DFT results

Hf2Zr2Se3STe4, sheet by r²SCAN => mixing energy relative to isostructural HfZrSe2Te2 and HfZrS2Te2 sheets -0.220 meV per atom